compound  space group  method  remark  computed band gap [eV]  measured
Sr$_{2}$AlSnS$_{5}$  Cmc2$_{1}$  r²SCAN  -  0.00  -
LiMg$_{2}$Pt$_{5}$  I4/mmm  r²SCAN  -  0.00  -
Pd$_{7}$Zn$_{3}$  C2/m  r²SCAN  -  0.00  -
Ca$_{2}$ScNbO$_{6}$  C2/m  HSE06  -  4.68  -
Sr4InP  C2/c  HSE06  -  0.00  -
Y$_{6}$MnSn$_{2}$S$_{14}$  P3  HSE06  -  2.50  -
NbMoN  P4/nmm  HSE06  -  0.00  -
Fr$_{2}$SiS$_{3}$  C2/m  HSE06  -  3.98  -
Cu$_{6}$ZnIn  Pmm2  r²SCAN  -  0.00  -
Sr$_{2}$La$_{4}$Bi$_{3}$N$_{2}$  I4/mmm  r2SCAN+rVV10  -  0.00  -
SnSb4Se7  P-3m1  HSE06  -  0.31  -
CdFe$_{2}$I$_{6}$Cl$_{2}$  P-3  HSE06  -  2.09  -
Rb$_{4}$AuHBr$_{2}$  P2/m  HSE06  -  3.46  -
Na$_{2}$Cu$_{2}$PoO$_{6}$  C2/m  HSE06  -  2.30  -
Dy$_{6}$IrO$_{12}$  R-3  r²SCAN  4f levels left out  1.04  -
AgInS2  P3m1  HSE06  -  0.00  AgInS2 (phase not stated): band gap 1.9 eV (300 K, thermal gap)